Computed values

Compound  Space group  Case  Method  Remark  Surface energy [J/m²]
CaZnSn  Pnma  (001) surface, 4.0 Å film  r2SCAN+SOC  doubtful: it includes the strain energy of another functional's geometry  0.8
ZrCu3  P63/mmc  (0001) surface plane, 10.4 Å thin film  EAM (force field)  -  1.2
MgZn5O6  C2/m  (100) surface plane, 19.1 Å thin film  MACE-MPA-0 (machine-learned potential)  -  0.6
WAs2  Cmc21  (010) surface plane, 11.7 Å thin film  vdW-DF2  doubtful: it includes the strain energy of another functional's geometry  0.6
Cd2SSe  Pmmn  (100) surface, 3.9 Å film  rMS-RPBEl  doubtful: it includes the strain energy of another functional's geometry  0.2
IrCo4Pt  P-3m1  (11-20) surface plane, 7.8 Å thin film  PET-OMat-S (machine-learned potential)  -  2.4
perovskite GdMnO3  -  (100) surface plane, 11.1 Å thin film  r2SCAN  not the ground state  1.1
Zr2Sn  Pnma  (001) surface plane, 9.1 Å thin film  LDA  doubtful: it includes the strain energy of another functional's geometry  2.0